Calculated properties

Ti2Nb3Co5 (space group P4/mmm, no. 123)
functional: PBEsol+SOC
N(E) within ~0.2 eV of EF: 0.872 states/eV per atom

ZrRu2Sn (space group Fm-3m, no. 225)
functional: DFT (r2SCAN)
N(E) within ~0.2 eV of EF: 0.086 states/eV per atom
GH: 114.5 GPa
E_Hill: 290.5 GPa
elastic stiffness constant C11: 364.5 GPa
elastic stiffness constant C12: 131.8 GPa
elastic stiffness constant C44: 113.3 GPa

CoFe7 (space group Fm-3m)
functional: DFT (r2SCAN)
N(E) within ~0.2 eV of EF: 0.856 states/eV per atom
DOS spin polarization near EF: -71.99 %
maximum spin magnetic moment on a single atom: 2.908 μ_B

Rh8Au (space group I4/mmm)
functional: r2SCAN-L
N(E) within ~0.2 eV of EF: 1.648 states/eV per atom

Au3CoIn2 (space group P3m1, no. 156)
functional: DFT-PBEsol
N(E) within ~0.2 eV of EF: 0.628 states/eV per atom
DOS spin polarization near EF: -39.66 %
maximum spin magnetic moment on a single atom: 1.471 μ_B

Hf2TaSe6 (space group C2/m, no. 12)
functional: r2SCAN+D3(BJ)
N(E) within ~0.2 eV of EF: 0.304 states/eV per atom

CaAuZn2Ga (space group I4mm, no. 107), lattice parameters set to SrAuZn2Ga values
functional: DFT (r2SCAN)
N(E) within ~0.2 eV of EF: 0.447 states/eV per atom

SrAgIn (space group P-62m)
functional: hybrid DFT (HSE06)
N(E) within ~0.2 eV of EF: 0.520 states/eV per atom

PrNi5 (space group P6/mmm, no. 191), (0001) plane strained biaxially by +1.6%
functional: MGGAC
remark: doubtful: the cells may differ in a second way, such as a distortion that only some of them made, so their differences needn't come from the stated change
N(E) within ~0.2 eV of EF: 0.692 states/eV per atom

NaCu3S2 (space group R-3m, no. 166)
functional: optB88-vdW
N(E) within ~0.2 eV of EF: 0.152 states/eV per atom

Ag3Cu (space group Pmmn, no. 59)
functional: DFT (LDA)
N(E) within ~0.2 eV of EF: 0.304 states/eV per atom

Ni6Ge2Si (space group P-62m)
functional: rMS-RPBEl
N(E) within ~0.2 eV of EF: 0.342 states/eV per atom